Computed values

According to DFT-HSE06, the (Na_i + B_Si) complex in α-quartz SiO2 has a net magnetic moment of the defect with charge +1 of 1 Bohr magnetons and a net magnetic moment of the defect with charge 0 of 0 Bohr magnetons.